Calculated properties

unsupported (100) nanosheet comprising 6 cationic layers of orthorhombic Pca21-HfO2, La-doped in the second cation plane, 2 Hf replaced and 1 O removed per 1×2 cell of 51 Å², no adsorbates, polar axis c by r2SCAN on r2SCAN+rVV10 geometries (remark: not checked against measurements; includes a move of the O vacancy to the surface) → solution energy (hexagonal La2O3 consumed, monoclinic HfO2 formed) 0.594 eV per La, ΔE_vac(doped) − ΔE_vac(undoped) with ΔE_vac taken as dopant-side face minus far face -0.07 eV